Calculated properties

## reaction Si3H8* → SiH3SiH2* + SiH3* on the Co/Si termination of CoSi(100) precovered by acac at 2.6 per nm², 1.56 nm² cell, acac: acetylacetonate
optB88-vdW//rev-vdW-DF2 results
remark: not checked against measurements; an adsorbate has partly split; it may split as it lands
energy of reaction with all species adsorbed separately: 0.33 eV

## loss of one Cl atom from adsorbed AlCl3 to the surface, forming AlCl2* and Cl*, on Al-terminated NiAl(100)
RPBE//rev-vdW-DF2 results
remark: this method puts whole depositions too far uphill
energy of reaction with all species adsorbed separately: -0.06 eV

## breakdown of CH3NH already adsorbed on platinum (111) into CH3* and NH*
rev-vdW-DF2 results
remark: not checked against measurements
energy of reaction with all species adsorbed separately: -0.23 eV

## the reaction Al(C2H5)F2* → AlF2* + C2H5* on Al-terminated Ni2Al3(10-11)
RPBE//rev-vdW-DF2 results
remark: this method puts whole depositions too far uphill
energy of reaction with all species adsorbed separately: 0.32 eV

## the reaction SiCl3CH3* → CH3* + SiCl3* on Mo/Si-terminated tetragonal MoSi2(110)
rev-vdW-DF2 results
remark: not checked against measurements
energy of reaction with all species adsorbed separately: 0.50 eV

## otherwise clean Si0.5Ge0.5(001)-2×1, strained to the lattice of Si (−2.0%), reaction PHC(CH3)3* → PC(CH3)3* + H* (decomposition of an adsorbed fragment; the group's H moves to a surface Ge atom that is three or more bonds from its site, and its P atom bonds to a surface Si atom that is two bonds from its site) at the two atoms of one dimer (Si-PHC(CH3)3 and Si-H), 2.36 nm² cell
RPBE//r2SCAN+rVV10 results
remark: not checked against measurements; one random arrangement of the alloy
reaction energy, E(products) − E(reactants): -0.12 eV
reaction energy to the product, at the best site found: -0.58 eV

## CF2C(O)CHC(CF3)O* → CF2C(O)CC(CF3)O* + H* step on a η2-CuAl(001) slab with Al/Cu termination, Miller indices referred to axes b < c < a
r2SCAN+rVV10//rev-vdW-DF2 results
remark: not checked against measurements
energy of reaction with all species adsorbed separately: 0.71 eV

## the reaction cyclo[CH2CH2CHCHCH2CHCHCH]* → cyclo[CH2CHCHCH2CHCHCHCH]* + H* on Rh(100)
optB88-vdW//rev-vdW-DF2 results
remark: not checked against measurements
energy of reaction with all species adsorbed separately: -0.52 eV

## reaction chd* → cyclo[CH2CHCHCHCHCH]* + H* on Si/Ti-terminated C54-TiSi2(131) (axes a < b < c), chd: 1,3-cyclohexadiene
rev-vdW-DF2 results
remark: not checked against measurements
energy of reaction with all species adsorbed separately: 0.09 eV

## SrTiO3 in non-crystalline form, reaction Sr-O + HCl → Sr-Cl + H-O of one molecule with one Sr-O bond, at one 2.48 Å bond picked as typical, with the attacked Sr bonded to 6 O, and the leaving O to 1 Ti and 3 Sr at angles of 99°, 110° and 149° to the bond
r2SCAN on r2SCAN+rVV10 geometries results
remark: the same calculation in r2SCAN+rVV10 missed its lab check on reaction energies; a learned potential made the glass; other bonds change too; the search is unsure in glasses with a metal; the molecule falls apart with no barrier; the attacked bond doesn't fully break
product-state energy with the free molecule plus empty glass as the zero of energy (negative = more stable): -0.01 eV

## α-cristobalite SiO2(101) slab with 4.9 single Si–OH groups per square nanometer of surface, reaction O-AlCl2* + N2H4 → O-AlCl(NHNH2)* + HCl (co-reactant's ligand exchange; following O-H* + AlCl3 → O-AlCl2* + HCl; the grafted Al is bonded to one O and one OH of the surface), 1.63 nm² cell
HSE06-D3(BJ)//r2SCAN+rVV10 with a ωB97M-V cluster correction results
remark: not checked against measurements
energy of reaction ΔEr (reactants and products both separated): 0.65 eV

## H2O2* → 2 OH* on N(CH3)2-precovered Mo(110) (4.5 N(CH3)2/nm²), 1.12 nm² cell
rev-vdW-DF2 results
remark: not checked against measurements
energy of reaction with all species adsorbed separately: -5.17 eV

## (0001) surface of β-Si3N4 terminated by NH2 (6.0 nm⁻²) and NH (6.0 nm⁻²), etch step (*N)2Si(OH)2 + H2O(g) + H2O(g) → (*N)Si(OH)3 + *NH + H2O(g) (H2O breaking the Si-N back bond, with a second H2O as the proton's relay; once the site has reacted with 1 H2O; the site also has a dative bond to *NH2), 1.50 nm² cell
r2SCAN+rVV10 results
remark: not checked against measurements; other bonds change too
energy of the separated products relative to the separated reactants for the best site found: -1.68 eV

## step Si2H6* → SiH3SiH2* + H* on EtCp-precovered NiSi(111) (Ni/Si termination, 1.9 EtCp nm⁻²), 1.54 nm² cell
r2SCAN+rVV10//rev-vdW-DF2 results
remark: not checked against measurements
energy of reaction with all species adsorbed separately: -1.48 eV

## HfAl2O5 in non-crystalline form, reaction Hf-O + H2 → Hf-H + H-O of one molecule with one Hf-O bond, lowest found in a search over such bonds
PBE0-D3(BJ) on r2SCAN+rVV10 geometries results
remark: the same calculation in r2SCAN+rVV10 missed its lab check on reaction energies; a learned potential made the glass; the search is unsure in glasses with a metal; the attacked bond doesn't fully break
product-state energy with the free molecule plus empty glass as the zero of energy (negative = more stable): 0.25 eV

## a-SiO_x with x = 1.75 (simulation cell: Si40O70), reaction Si-O + HBr → Si-Br + H-O of one molecule with one Si-O bond, at one 1.62 Å bond picked as typical, with the attacked Si bonded to 4 O, and the leaving O to 2 Si at an angle of 127° to the bond
r2SCAN on r2SCAN+rVV10 geometries results
remark: the same calculation in r2SCAN+rVV10 missed its lab check on reaction energies; the glass is a bond-switching model; the attacked bond doesn't fully break
product-state energy with the free molecule plus empty glass as the zero of energy (negative = more stable): 1.70 eV

## Al(C2H5)3(ads) → Al(C2H5)2(ads) + C2H5(ads) on Al/Cu-terminated θ CuAl2(101)
RPBE//rev-vdW-DF2 results
remark: this method puts whole depositions too far uphill
energy of reaction with all species adsorbed separately: -0.51 eV

## the reaction CH2OH* → CHOH* + H* on Si-terminated ZrSi2(021) (axes c < a < b)
r2SCAN+rVV10//rev-vdW-DF2 results
remark: not checked against measurements
energy of reaction with all species adsorbed separately: 0.44 eV

## bare bixbyite In2O3(111), etch step *OH + *OH → *O + H2O(g) (H2O forming from OH and a neighbouring OH; once the site has reacted with 2 HF), 1.78 nm² cell
RPBE//r2SCAN+rVV10 results
remark: not checked against measurements; the initial surface may have a lower form; the product is barely a minimum
ΔE_rxn to the adsorbed (pre-desorption) products: 1.32 eV

## surface I-transfer reaction Al(CH3CH(CH2)CH3)2* + ZrI4* → Al(CH3CH(CH2)CH3)2I* + ZrI3* on ZrAl3(110) (D023 structure, Al-terminated)
r2SCAN+rVV10//rev-vdW-DF2 results
remark: this method puts whole depositions too far uphill
energy of reaction with all species adsorbed separately: 0.45 eV

## the reaction SiH2N(C(CH3)(NCH3))(CH3)* → Me-amd* + SiH2* on Co/Si-terminated CoSi2(110), Me-amd: N,N'-dimethylacetamidinate
optB88-vdW//rev-vdW-DF2 results
remark: not checked against measurements
energy of reaction with all species adsorbed separately: -0.06 eV

## the reaction SiH3Cl* → SiH3* + Cl* on Si-terminated tetragonal WSi2(112) precovered with 14.5 Si per nm², 1.24 nm² cell
optB88-vdW//rev-vdW-DF2 results
remark: not checked against measurements; the surface itself rearranges; the layer rearranges into a lower form than its reference; an adsorbed state may be short-lived; the search may have missed a lower arrangement of the layer
energy of reaction with all species adsorbed separately: -1.70 eV

## clean strained Si(001)-(2×1), ε∥ = +1.5%, reaction Bi (second layer) + Si (top layer) → Bi (top layer) + Si (second layer) (direct exchange between the top two layers; the two bonded atoms swap places directly, with no adatom or vacancy to help), 2.44 nm² cell
RPBE//r2SCAN+rVV10 results
remark: not checked against measurements; a bare dimer is flat rather than buckled in some state; on this stretched face a flat dimer may be lower
reaction energy, E(products) − E(reactants): -1.23 eV
reaction energy to the product, at the best site found: -1.43 eV

## reaction Si3H8* → SiH3SiH2* + SiH3* on Si-terminated PtSi(011) (axes b < a < c) precovered with 15.8 Si per nm², 1.58 nm² cell
optB88-vdW//rev-vdW-DF2 results
remark: not checked against measurements; the surface itself rearranges; the layer rearranges into a lower form than its reference; the search may have missed a lower arrangement of the layer
energy of reaction with all species adsorbed separately: -1.69 eV